[r²SCAN+U] BrCl4NaU [C2/m]: effective density of valence states at 300 K = 9e+20 per cm³, distance to the next valence band of its spin = 0.02 eV, distance to the valence top of the other spin = 1.08 eV
[r2SCAN] BiCSc4Si [Cmcm]: quadrupole coupling size (Bi) = 149 MHz, highest NQR line (Bi) = 24.7 MHz
[r²SCAN+rVV10 shifted to the HSE06 gap] potassium yttrium scandium selenide (K3Y2ScSe6) [C2/m]: onset of direct absorption at 1 per μm = 3.38 eV, calculated onset above band gap = 0.78 eV, onset of direct absorption at 10 per μm = 3.50 eV, direct absorption at 589 nm = 0.00 per μm, efficiency of an ideal solar cell 0.5 μm thick by direct absorption = 1.4 %
[r2SCAN] BaMnFeAs2 [I-4m2]: bulk modulus = 54 GPa
[r2SCAN] ZrAgAu intermetallic [P-6m2]: plasma frequency = 5.28 eV, rms Fermi velocity = 5.56 ×10⁵ m/s, resistivity times mean free path = 10.4 ×10⁻¹⁶ Ω m², lowest plasma frequency = 4.83 eV, highest plasma frequency = 6.08 eV, resistivity times mean free path along best axis = 7.95 ×10⁻¹⁶ Ω m²
[r2SCAN] iron aluminum germanide (Fe4AlGe) [C2/m]: formation energy = -0.11 eV per atom
[r²SCAN+rVV10] thallium calcium uranium sulfide (Tl3Ca2US6) [C2/m]: mean Bader basin volume (Tl) = 29.6 Å³, mean Bader basin volume (Ca) = 13.4 Å³, mean Bader basin volume (U) = 18.3 Å³, mean Bader basin volume (S) = 29.7 Å³
[r2SCAN] SrGa2O4 (strontium gallate) [P21/c]: elastic constant (C11) = 124 GPa, elastic constant (C12) = 56.9 GPa, elastic constant (C13) = 58.0 GPa, elastic constant (C22) = 182 GPa, elastic constant (C23) = 68.7 GPa, elastic constant (C33) = 157 GPa
[r2SCAN] calcium nickel plutonium nitride (CaNiPu2N4) [Cmcm]: sizes of spin moments (with spin-orbit coupling, Ni) = 0.92 μB, sizes of spin moments (with spin-orbit coupling, Pu) = 3.22 μB, sizes of spin moments (with spin-orbit coupling, N) = 0.23 μB, net spin moment (with spin-orbit coupling) = 5.71 μB per formula unit
[r2SCAN] PtCu3Au2 intermetallic [Cmmm]: volume = 14.1 Å³ per atom
[r2SCAN] MgIrPtZn [F-43m] (remark: metallic, and in good metals electrons carry most of the heat): electronic thermal conductivity by Wiedemann Franz at 300 K = 220 W/(m K), bulk over shear modulus = 2.20, longitudinal sound speed = 4.59 km/s, transverse sound speed = 2.44 km/s, mean sound speed = 2.73 km/s, Debye temperature = 335 K, minimum lattice thermal conductivity = 0.90 W/(m K)
[r2SCAN] Li2PuZr2Se6 [C2/m]: states at the Fermi level per eV per atom of its element (Pu 6d) = 0.23, states at the Fermi level per eV per atom of its element (Pu 5f) = 1.63, states at the Fermi level per eV per atom of its element (Zr 4d) = 0.76, states at the Fermi level per eV per atom of its element (Se 4p) = 0.055
[r²SCAN shifted to the HSE06 gap] rubidium gold gallium hydride (Rb2AuGaH6) [Cm]: onset of direct absorption at 1 per μm = 4.88 eV, calculated onset above band gap = 0.07 eV, onset of direct absorption at 10 per μm = 4.91 eV, direct absorption at 589 nm = 0.00 per μm, efficiency of an ideal solar cell 0.5 μm thick by direct absorption = 0.0 %
[r2SCAN] Sr3Ag4Zn4 intermetallic [Immm]: interband ε2 (0.5 eV) = 92, interband ε2 (0.75 eV) = 42, interband ε2 (1 eV) = 30, interband ε2 (1.25 eV) = 26, interband ε2 (1.5 eV) = 17, interband ε2 (2 eV) = 9.2
[r2SCAN] magnesium ruthenium boride (MgRu2B2) [P4/mbm]: shear modulus = 109 GPa, Young's modulus = 283 GPa, Poisson ratio = 0.30, density = 7.79 g/cm³, hydrostatic bulk modulus = 232 GPa, universal anisotropy index = 0.54
[r²SCAN with spin–orbit coupling] calcium bismuth phosphide (Ca3BiP) [P21/m]: valence spin splitting = 0.00 meV, valence spin splitting coefficient α = 0.00 eV Å, conduction spin splitting = 0.00 meV, conduction spin splitting coefficient α = 0.00 eV Å
[r2SCAN] uranium iridium boride (UIr3B2) [P6/mmm]: density = 17.1 g/cm³
[r²SCAN+rVV10] Ca2RhIn [Cm]: states at the Fermi level = 0.59 per eV per atom
[r²SCAN+rVV10] cesium lithium silver bromide (CsLiAg2Br4) [I222]: electron mass (along a) = 0.38 m_e, electron mass (along b) = 0.45 m_e, electron mass (along c) = 0.74 m_e
[r²SCAN+rVV10] C22H28Br2N4O2PdS2 [P-1]: quadrupole coupling size (S) = 30.8 MHz, highest NQR line (S) = 15.6 MHz, field gradient Vzz (Br) = 39.7 ×10²¹ V/m², field gradient's asymmetry (Br) = 0.31, quadrupole coupling size (Br) = 297 MHz, highest NQR line (Br) = 151 MHz
[r2SCAN] Nb5Rh4Pt intermetallic [P4/mmm]: interband ε2 (3 eV) = 19, interband ε2 (5 eV) = 15
[r²SCAN+rVV10] rubidium magnesium bismuth antimonide (RbMg4BiSb2) [P4/mmm]: nearest neighbours (Mg–Sb) = 2.82 Å, nearest neighbours (Mg–Bi) = 3.02 Å, nearest neighbours (Rb–Sb) = 4.00 Å
[r2SCAN] cobalt manganese chromium sulfide (CoMnCr4S8) [F-43m]: bulk modulus = 91 GPa
[r2SCAN] calcium palladium nitride (Ca8PdN4) [F-43m]: r2SCAN gap without the coupling = 0.19 eV